Calculated properties

According to r2SCAN+rVV10, Y4Sb3Te5 (P-4m2, #115) has a density of 6.68 g/cc, an E_hull (compound itself excluded from the hull) of 31 meV atom⁻¹, an E_coh per atom of 4.52 eV atom⁻¹ and a D(EF) of 0.15 per eV per atom.
According to PBEsol+U, of the electrons alone, at long wavelengths, CrCaP2O7 (Cc, #9) has an optical refractive index of 1.758 and a birefringence of 0.032.
According to HSE06 hybrid DFT, KYMg4S6 (potassium yttrium magnesium sulfide) (R-3m, #166) has a formation energy of -1.72 eV atom⁻¹.
According to r2SCAN meta-GGA, Cs2CuNbTe4 (cesium copper niobium telluride) (Fddd, #70) has an average volume per atom of 40.7 Å³/atom.